Calculated properties

We ran PBE0-D3(BJ)//ωB97X-D3(BJ) on the gas-phase dissociative ionization e⁻ + SiF(OMe)2 → SiF(OMe) + OCH3⁺ (rearranged) + 2 e⁻ (remark: not checked against measurements) and found that its thermodynamic threshold (T = 0 K) is 10.13 eV. When polar orthorhombic (Pca21) HfO2 with Y on 3.12% of the cation sites and Ta on 3.12% of the cation sites (stress-free, one quasi-random Hf30YTaO64 cell, uniform polarization reversal through the tetragonal structure) is calculated with r2SCAN+rVV10 (remark: this method missed its lab check; real films switch at far lower fields), the forward intrinsic coercive field (maximum-slope estimate from the switching path) is 18.2 MV/cm and the intrinsic coercive field from the maximum slope of the switching path, backward is 18.3 MV/cm. When the reaction AlCl3(g) + Si2H6(g) → Al(SiH3)Cl2(g) + SiH3Cl(g) is calculated with ωB97X-D3(BJ), the d(Al–Si) of the new bond in the first product is 2.42 Å, the Al-Si Mayer BO (bond formed, product 1) is 0.97, the Hirshfeld stockholder charge on the first product's aluminum atom is 0.45 e, the r(Si–Cl) for the bond formed in the second product is 2.05 Å, the Mayer bond order of the new Si-Cl bond in the second product is 1.13 and the q(Si) (Hirshfeld, second product) is 0.34 e. When the reaction N-H* + SiH3Cl → N-SiH2Cl* + H2 on amorphous Si3N4 with 4.3×10¹⁴ cm⁻² NH2 and 4.3×10¹⁴ cm⁻² NH (1.16 nm² cell, gas at 10 Pa) is calculated with transition-state theory on optB88-vdW//r2SCAN+rVV10 (remark: r2SCAN+rVV10 missed its lab check on sticking probabilities; its edge-sharing tetrahedra may be unusually reactive; one patch of a glass that a learned potential made; other bonds change too; the slab has a lower form; with estimated vibrations), the lg(r_net / s⁻¹) per site, competing pathways excluded, T = 150 °C is -8.1, the lg(r_net / s⁻¹) per site, competing pathways excluded, T = 250 °C is -6.5, the lg(r_net / s⁻¹) per site, competing pathways excluded, T = 350 °C is -5.4 and the lg(r_net / s⁻¹) per site, competing pathways excluded, T = 450 °C is -4.6. When the reaction HfI4 → HfI3* + I* on bare Cu(111) (0.88 nm² cell) is calculated with r2SCAN+rVV10 (remark: not checked against measurements), the energy change of reaction from isolated reactants to adsorbed products is -2.74 eV. We ran HSE on an O vacancy holding one H (charge 0; as H on metal; the missing O was bonded to 1 In and 3 Zn; nearest metals Zn at 1.7 Å, In at 1.9 Å, Zn at 2.1 Å, Zn at 2.6 Å and Zn at 3.5 Å) in amorphous In-Ga-Zn-O (In:Ga:Zn = 1:1:2) (remark: not checked against measurements; a learned potential made the glass; it may ionize in a larger cell) and found that its E(q) − [E(q+1) + E(q−1)]/2 (positive means charge state q is never stable) is 0.10 eV. We ran vdW-DF2 on ZnMe2 adsorbed on bare W(110) (coverage 0.88 per nm², reacted: split into ZnCH3 (on W) and CH3 (on W), 1 Zn-C bond opened) (remark: the same calculation in r2SCAN+rVV10 missed its lab check; other products may be lower) and found that its reactive adsorption energy from the gas (negative if exothermic) is -1.44 eV. When an O vacancy (charge +1) in InGaZnO4 (amorphous, low density, 5.53 g/cm³) is calculated with LAK on r2SCAN geometries (remark: not checked against measurements; a learned potential made the glass; such forms are almost never the stable ones; some sites may ionize in a larger cell), the average overall EPR linewidth (standard deviation) from In, Ga and H hyperfine interactions for 29 sites is 191.0 mT, the total In, Ga and H hyperfine broadening of the ESR signal (1σ), lowest of 29 sites is 11.3 mT, the standard deviation σ of the entire electron paramagnetic resonance spectrum due to indium, gallium and hydrogen hyperfine splittings, largest of 29 sites is 561.9 mT and the 1σ spread of ΔB_rms for the full ESR pattern from In, Ga and H hyperfine splittings (29 sites) is 153.0 mT. We ran r2SCAN-D4//ωB97X-D3(BJ) on the gas-phase dissociative electron attachment e⁻ + YMe2(OH) → YMe(OH) + CH3⁻ (remark: not checked against measurements) and found that its thermodynamic threshold (T = 0 K) is 2.64 eV. We ran HSE06 on r2SCAN geometries on the inversion domain boundary of the type IDB* on (11-20) in GaP [P63mc] (remark: not checked against measurements) and found that its planar fault energy is 289 mJ/m². We ran r2SCAN + Boltzmann transport with a constant mean free path on RhLi4H4 [I4/m] (r2SCAN structure) (remark: not checked against measurements) and found that its orbital magnetoresistance with the field perpendicular to the current (three-axis average, field × mean free path = 100 T nm) is 0.26 %, its orbital magnetoresistance with the field perpendicular to the current (three-axis average, field × mean free path = 1000 T nm) is 11 %, its longitudinal orbital MR ratio [ρ(B) − ρ(0)]/ρ(0) at Bℓ = 100 T nm, three-axis mean is 0.14 % and its longitudinal orbital MR ratio [ρ(B) − ρ(0)]/ρ(0) at Bℓ = 1000 T nm, three-axis mean is 6.2 %. When H in an interstitial position paired with B on the Si site in disilicon dinitride oxide [Cmc21] (in its lowest form at each charge) is calculated with HSE (remark: the supercell may bias an open shell's anisotropy; not checked against measurements), the change in formation energy per unit tensile biaxial strain in the (001) plane for charge state +1 with the Fermi level at the valence band maximum is 223 meV/% and the linear coefficient of E_f(ε) for uniaxial stress in the [100] direction, ε > 0 in tension, charge state +1, εF at the VBM is 90 meV/%.